First-principles data

DFT (r2SCAN) run on trigonal intermetallic PtAgSn2 (space group P-3m1, No. 164) finished: electrons per atom (filled shells, Sn 5p) = 2.6, band centre from the Fermi level (filled shells, Sn 5p) = -3.24 eV
r²SCAN+U shifted to the HSE06 gap run on Mg6ZnCoO8 (space group P4/mmm) finished: refractive index at long wavelengths = 1.80, electronic permittivity = 3.23, refractive index at 589 nm = 1.82, birefringence at long wavelengths = 0.004, birefringence at 589 nm = 0.005, Abbe number = 47
DFT (r2SCAN) run on Mg3TaIr4 (space group P4/mmm) finished: nearest neighbours (Mg–Ir) = 2.68 Å, nearest neighbours (Ta–Ir) = 2.68 Å
hybrid DFT (HSE06) run on K3WOS3Cl (space group Pca21) finished: calculated band gap = 3.41 eV
r²SCAN+rVV10 run on orthorhombic ZnBeTe2 (zinc beryllium telluride) (space group Pna2_1, No. 33) finished: energy above hull = 10 meV/atom, cohesive energy = 3.13 eV/atom, density = 5.46 g/cm³, formation energy with spin-orbit coupling = -0.477 eV/atom
DFT (r2SCAN) run on Mo2Co3Ir3 (space group Pm) finished: shear modulus = 143 GPa, Young's modulus = 367 GPa, Poisson ratio = 0.28, density = 14.9 g/cm³, hydrostatic bulk modulus = 280 GPa, universal anisotropy index = 0.18
DFT (r2SCAN) run on tetragonal intermetallic FeCoAl2 (space group P4/mmm, No. 123) finished: volume = 11.9 Å³/atom
DFT (r2SCAN) run on LaScNi2Si4 (space group Amm2) finished: interband ε2 (0.5 eV) = 46, interband ε2 (0.75 eV) = 25, interband ε2 (1 eV) = 19, interband ε2 (1.25 eV) = 20, interband ε2 (1.5 eV) = 18, interband ε2 (2 eV) = 19